Calculated properties

Task: estimate the DFT-PBEsol result for Ga2Au5Ca (Immm, no. 71).
Answer: lowest optical phonon at the zone centre (negative if imaginary) 25.58 cm⁻¹